Calculations on wurtzite-stannite copper zinc tin sulfide with r2SCAN yield a magnetic moment of 0.00 μB/atom. Calculations on Y₂GeN₂ in P4/nmm with r²SCAN+rVV10 yield a magnetic moment of 0.00 μB/atom.